crystal & case & functional & remark & result \\
\hline
bare W(110) slab & surface W atom (bonded to H and 10 W, and to 2 C of the adsorbate; 0.1 Å above the adsorbate-free surface's top heavy atom) beside intact adsorbed tricarbonyl(1,3-cyclohexadiene)ruthenium, surface coverage 0.88 nm⁻² & r2SCAN on r2SCAN+rVV10 geometries & partly dissociated, with a bond stretched by over 18% & ground-state q_Bader(W) 0.21 e; net Bader charge of the core-ionized tungsten atom, core-hole charge included -0.37 e \\
hydroxylated m-ZrO2(-111) at a bridging OH coverage of 4.5 nm⁻² & W atom (bonded to 6 F, and to 2 O of the surface) of intact adsorbed WF6, surface coverage 0.75 nm⁻² & r2SCAN on r2SCAN+rVV10 geometries & a bond of the surface opens; less sure, as electrons probably drifted into a level that the hole pulls down & net Bader charge of the core-ionized tungsten atom, core-hole charge included 3.11 e; gain in QTAIM electron population of the adsorbate due to the core hole (exaggerates the charge transfer) 0.64 \\